{"formula": "an O vacancy with added H and F near the interface of amorphous Al2O3 on amorphous In3GaZn2O8", "case": "0.4 Å into the amorphous Al2O3 from interface 1", "xc": "HISS", "remark": "one site in one model; shallow levels aren't counted", "charge state stable throughout the band gap of amorphous In3GaZn2O8 [e]": 2}